With DFT-r2SCAN, we obtain for AgSbF6 in Fm-3m a 11 component of the elastic stiffness tensor in Voigt notation of 62.8 GPa, a 12 component of the elastic stiffness tensor in Voigt notation of 15.3 GPa and a 44 component of the elastic stiffness tensor in Voigt notation of 1.1 GPa.